MnFePt2Ni4 in C2/m, Zn substituting for Fe, 1 in 4 / GGA-PBEsol (remark: doubtful: it relaxed to a cell whose proportions differ from the given one's by over 8%) / density of states within about 0.4 eV of the Fermi level 1.302 states/eV per atom / spin polarisation near the Fermi level -24.28 % / net spin moment of the cell 32.19 μB / largest spin moment on one atom 3.227 μB
WRh₃ intermetallic in P6₃/mmc, No. 194, arsenic at the rhodium position (As_Rh), substituted fraction x = 1/18 / r²SCAN / density of states within about 0.4 eV of the Fermi level 0.751 states/eV per atom
titanium vanadium chromium nitride (Ti₄VCrN₆) in C2/m, No. 12, neutral vacancy on the titanium sublattice (v_Ti) (site 1 of 2), calculated in a cell of 24 atoms / GGA-PBEsol / density of states within about 0.4 eV of the Fermi level 0.395 states/eV per atom / spin polarisation near the Fermi level -5.62 % / net spin moment of the cell 2.621 μB / largest spin moment on one atom 1.679 μB
Zr₅N₅O₂ in C2/m, No. 12, neutral vacancy on the zirconium sublattice (V_Zr) (next to 4 N and 2 O), calculated in a cell of 36 atoms / MGGAC (remark: doubtful: the average over energy may be far from the value at the Fermi level itself, and can even change the other way) / density of states within about 0.4 eV of the Fermi level 0.142 states/eV per atom
Zr4PtGa3 in Pmm2, Au substituting for Pt, 1 in 4 / DFT-LDA / density of states within about 0.4 eV of the Fermi level 0.742 states/eV per atom
TiAuCu2 in Fm-3m / DFT-LDA / density of states within about 0.4 eV of the Fermi level 0.631 states/eV per atom
tantalum tungsten nitride (Ta₃W₄N₇) in P6̄m2, No. 187 / rev-vdW-DF2 / density of states within about 0.4 eV of the Fermi level 0.420 states/eV per atom
Ta₆SnAu intermetallic in Pm3̄, No. 200 / SG4 / density of states within about 0.4 eV of the Fermi level 1.177 states/eV per atom / energy of mixing from Ta3Sn and Ta3Au in the Pm-3n structure 31.18 meV/atom
strontium rhodium cobalt oxide (SrRhCoO₆) in P312, No. 149, neutral cobalt self-interstitial (Coᵢ), calculated in a cell of 27 atoms / r²SCAN (remark: doubtful: the average over energy may be far from the value at the Fermi level itself, and can even change the other way) / density of states within about 0.4 eV of the Fermi level 0.511 states/eV per atom / spin polarisation near the Fermi level -26.79 %
iridium nickel silicide (Ir₃NiSi₂) in P4̄m2, No. 115, neutral vacancy on the iridium sublattice (V_Ir) (site 3 of 3), calculated in a cell of 24 atoms / AM05 / density of states within about 0.4 eV of the Fermi level 0.634 states/eV per atom
ruthenium boride (Ru₂B₃) in P6₃/mmc, No. 194, silver at the ruthenium position (Ag_Ru), substituted fraction x = 1/16 / r²SCAN / density of states within about 0.4 eV of the Fermi level 0.216 states/eV per atom
Ru₃CoAgAl₅ intermetallic in Cm, No. 8 / HISS / density of states within about 0.4 eV of the Fermi level 0.206 states/eV per atom / spin polarisation near the Fermi level -3.33 % / largest spin moment on one atom 2.548 μB
chromium diboride in P6₃/mmc, No. 194, neutral chromium-on-boron antisite defect (Cr_B) (site 2 of 3), calculated in a cell of 48 atoms / r2SCAN+rVV10 / density of states within about 0.4 eV of the Fermi level 0.358 states/eV per atom
Ba2MgCu3As4 in P-4m2 / HSE / density of states within about 0.4 eV of the Fermi level 0.159 states/eV per atom
HfPd5Al in P4/mmm / r²SCAN / density of states within about 0.4 eV of the Fermi level 0.183 states/eV per atom
Sc₂Bi₂TeSe in P4mm, No. 99 / GGA-PBEsol / density of states within about 0.4 eV of the Fermi level 0.339 states/eV per atom / energy of mixing from ScBiTe and ScBiSe in the P4/nmm structure 21.91 meV/atom
ZrRu6P4 in P-6m2, neutral Ru vacancy (4-fold site), 33-atom cell / rev-vdW-DF2 / density of states within about 0.4 eV of the Fermi level 0.461 states/eV per atom
MgZn₄ intermetallic in C2/m, No. 12, neutral vacancy on the zinc sublattice (V_Zn), calculated in a cell of 30 atoms / r2SCAN+D3(BJ)-ATM / density of states within about 0.4 eV of the Fermi level 0.301 states/eV per atom
CuMn2Ge2 in Pmma / r²SCAN / density of states within about 0.4 eV of the Fermi level 0.443 states/eV per atom / spin polarisation near the Fermi level -9.41 % / largest spin moment on one atom 3.086 μB
rhombohedral Y₂Fe₁₇N₃ in R3̄m, No. 166, neutral vacancy on the iron sublattice (V_Fe) (site 3 of 4), calculated in a cell of 44 atoms / GGA-PBEsol / density of states within about 0.4 eV of the Fermi level 0.981 states/eV per atom / spin polarisation near the Fermi level -7.32 % / net spin moment of the cell 69.04 μB / largest spin moment on one atom 2.543 μB
ZrAuGe2 in P4/mmm, neutral Ge-on-Au antisite, 32-atom cell / r2SCAN+SOC / density of states within about 0.4 eV of the Fermi level 0.431 states/eV per atom
MgZrRuRh intermetallic in P4mm, No. 99 / HSE / density of states within about 0.4 eV of the Fermi level 0.334 states/eV per atom
Mg2PdNi in P4/mmm, Cd substituting for Mg, 1 in 16 / r2SCAN+SOC / density of states within about 0.4 eV of the Fermi level 0.353 states/eV per atom
nickel diphosphide in Pnnm, No. 58, silver at the nickel position (Ag_Ni), 12.5% Ag-doped / r2SCAN+rVV10 / density of states within about 0.4 eV of the Fermi level 0.278 states/eV per atom
Ba4AgZn in P4/mmm, Pd substituting for Ag, 25% Pd / optB88-vdW / density of states within about 0.4 eV of the Fermi level 1.047 states/eV per atom
Ti₅Ru₄Zn intermetallic in P4/mmm, No. 123 / HISS / density of states within about 0.4 eV of the Fermi level 0.187 states/eV per atom
tantalum tungsten molybdenum arsenide (TaW₂MoAs₆) in Cm, No. 8, neutral tantalum-on-arsenic antisite defect (Ta_As) (next to 1 As, 1 Mo, 2 Ta and 1 W), calculated in a cell of 30 atoms / MS-B86bl / density of states within about 0.4 eV of the Fermi level 0.418 states/eV per atom
Ti3TaNb3C7 in R3m, Cl substituting for C (site 5 of 7), 14.3% Cl / optB88-vdW / density of states within about 0.4 eV of the Fermi level 0.390 states/eV per atom
MoCo₂Al intermetallic in Fm3̄m, No. 225, neutral cobalt-on-molybdenum antisite defect (Co_Mo), calculated in a cell of 32 atoms / HSE / density of states within about 0.4 eV of the Fermi level 0.272 states/eV per atom / spin polarisation near the Fermi level 70.89 % / net spin moment of the cell 22.98 μB / largest spin moment on one atom 2.038 μB
tantalum palladium selenide (Ta₂PdSe₆) in C2/m, No. 12, bismuth at the selenium position (Bi_Se) (site 2 of 3), substituted fraction x = 1/18 / r2SCAN+D3(BJ) / density of states within about 0.4 eV of the Fermi level 0.265 states/eV per atom
NbFeNiGa intermetallic in I4̄m2, No. 119, neutral vacancy on the nickel sublattice (V_Ni), calculated in a cell of 32 atoms / r2SCAN+rVV10 / density of states within about 0.4 eV of the Fermi level 0.556 states/eV per atom
Sc3Hf9Al23Ga in Cm / r²SCAN / density of states within about 0.4 eV of the Fermi level 0.331 states/eV per atom